First-principles data

Crystal  Space group  Method  Remark  Result
trigonal In$_4$Al$_2$As$_3$Sb$_3$  P3m1, No. 156  DFT-PBEsol  -  Hill-averaged shear modulus G$_H$ 23.95 GPa; Young's modulus (Voigt–Reuss–Hill average) 62.14 GPa; stiffness matrix element C11 84.91 GPa; stiffness matrix element C12 35.35 GPa; stiffness matrix element C13 30.04 GPa; stiffness matrix element C33 99.42 GPa
hexagonal Nb$_4$ZnSiC$_2$  P-6m2, No. 187  SevenNet-0 (machine-learned potential)  -  Hill-averaged shear modulus G$_H$ 55.30 GPa; Young's modulus (Voigt–Reuss–Hill average) 149.0 GPa; stiffness matrix element C11 217.4 GPa; stiffness matrix element C12 115.3 GPa; stiffness matrix element C13 140.8 GPa; stiffness matrix element C33 240.2 GPa
trigonal Pd$_2$Cd$_3$  P-3m1, No. 164  MACE-MPA-0 (machine-learned potential)  -  Hill-averaged shear modulus G$_H$ 21.63 GPa; Young's modulus (Voigt–Reuss–Hill average) 58.85 GPa; stiffness matrix element C11 99.44 GPa; stiffness matrix element C12 62.95 GPa; stiffness matrix element C13 42.12 GPa; stiffness matrix element C33 140.0 GPa
rhombohedral Mg$_2$LuNbO$_6$  R3, No. 146  DFT-PBEsol  -  Hill-averaged shear modulus G$_H$ 78.30 GPa; Young's modulus (Voigt–Reuss–Hill average) 200.3 GPa; stiffness matrix element C11 274.1 GPa; stiffness matrix element C12 118.3 GPa; stiffness matrix element C13 88.40 GPa
rhombohedral ScInS$_2$  R-3m, No. 166  PET-MAD-S 1.6+D3(BJ) (machine-learned potential)  -  Hill-averaged shear modulus G$_H$ 29.20 GPa; Young's modulus (Voigt–Reuss–Hill average) 74.02 GPa; stiffness matrix element C11 96.97 GPa; stiffness matrix element C12 23.97 GPa; stiffness matrix element C13 31.85 GPa; stiffness matrix element C33 110.6 GPa
monoclinic NiAg$_4$Sn  C2/m, No. 12  MACE-MPA-0 (machine-learned potential)  doubtful: it relaxed to a cell whose proportions differ from the given one's by over 8%  Hill-averaged shear modulus G$_H$ 20.84 GPa; Young's modulus (Voigt–Reuss–Hill average) 57.58 GPa; Poisson's ratio (Voigt–Reuss–Hill average) 0.382; speed of sound (longitudinal, polycrystalline) 3.365 km s⁻¹; polycrystalline shear wave velocity 1.473 km s⁻¹; Debye temperature from elastic constants 190.6 K
tetragonal FeRh$_4$  I4/m, No. 87  PET-OMat-S (machine-learned potential)  not the ground state  Hill-averaged shear modulus G$_H$ 151.9 GPa; Young's modulus (Voigt–Reuss–Hill average) 364.3 GPa; stiffness matrix element C11 381.9 GPa; stiffness matrix element C12 107.8 GPa; stiffness matrix element C13 128.0 GPa; stiffness matrix element C33 328.9 GPa
orthorhombic InGa$_4$N$_5$  Imm2, No. 44  DFT (r2SCAN)  -  Hill-averaged shear modulus G$_H$ 95.60 GPa; Young's modulus (Voigt–Reuss–Hill average) 243.9 GPa; Poisson's ratio (Voigt–Reuss–Hill average) 0.276; hardness (Vickers, empirical estimate) 14.44 GPa; speed of sound (longitudinal, polycrystalline) 6.990 km s⁻¹